Calculated properties

With mBEEF, we obtain for a lithium-on-magnesium substitution in MgAs2 [I4_122, #98] (site fraction 1/16) (remark: doubtful: it includes the strain energy of another functional's geometry) an energy of substitution of 1.05 eV.
Calculations on Mn substituting for V (site 1 of 2) in V3Cr5 [Cmmm] (1 in 12) with PBEsol yield an electronic density of states near the Fermi level (within about 0.4 eV) of 0.679 states/eV per atom.
With BEEF-vdW, we obtain for the (11-20) surface of PtNi3 [R-3m] (3.9 Å film) a total magnetic moment per atom of 0.67 μB/atom.
With HSE06, we obtain for Ga5PAs2Sb2 [I-4m2, #119] a calculated widest gap in the density of states around E_F of 0.829 eV and a calculated energy of the lowest unoccupied state relative to the highest occupied state of 0.829 eV.